Computed values

formula  space group  case  theory  remark  computed band gap [eV]
Mo4S3Te5  Cm  -2.25% uniaxial strain along [100], other dimensions held  HSE06@PBE  doubtful  0.67
Al2SeS  P-3m1  -  HSE06@PBE  -  1.96
ScGaAl2N4  Pm  -  PW91  -  3.16
Cd2OTe  P3m1  -  DFT-HSE06  -  0.00
Li5AgO2S  P4/mmm  -0.75% uniaxial deformation along [100]  PBE0@PBE  -  4.28
LaTaN2F2  Cmc21  -  LAK  -  2.91
In3P2As  Pmm2  -  DFT-r2SCAN  -  0.66
NaLaZr2O6  Cmmm  -  HSEsol  -  4.03